First-principles data

Y4C5 (Pbam), (100) surface / r²SCAN+rVV10 / work function: 3.46 eV
tetragonal Al5Ru8Ta3(101) surface (I4/mmm) / r²SCAN / work function: 4.22 eV
SmCo2Si2 (I4/mmm), (001) surface, another cut, no spin / r²SCAN / work function: 2.07 eV
trigonal ReSiP(11-20) surface (P3m1) / r²SCAN / work function: 4.86 eV
cubic SnAlPt(100) surface (F-43m) / GGA-PBEsol / work function: 4.55 eV
trigonal HfMg2B3(0001) surface (P-3m1) / r²SCAN / work function: 4.03 eV
orthorhombic AlMoGe(011) surface (F222) / r²SCAN / work function: 4.44 eV
hexagonal Mo3Ti2N6(0001) surface (P63/mcm) / r²SCAN / work function: 3.50 eV